First-principles data

We ran DFT-PBEsol on ZrTiN2 (R-3m) (+2% biaxial strain in the (0001) plane) and found that its density of states within about 0.2 eV of the Fermi energy is 0.402 states/eV per atom, its strain energy per atom is 11.77 meV/atom and its mean in-plane stress σ_∥ (positive = tensile) is 8.965 GPa.
When BiV6N2 (P312) is calculated with PET-OMAD-S (machine-learned potential), the lowest q = 0 optical phonon frequency ν_opt (minus sign if imaginary) is -95.26 cm-1.
We ran PBE+D3(BJ) on Cd3MgS4 (Amm2) (uniaxial strain ∥ [001]: -1.5%) and found that its computed lowest direct bandgap is 1.473 eV.
When RhRu (R-3m) (biaxially strained by -1.5% in the (11-20) plane) is calculated with DFT-PBE (remark: doubtful: the average over energy may be far from the value at the Fermi level itself, and can even change the other way), the density of states within about 0.2 eV of the Fermi energy is 1.047 states/eV per atom.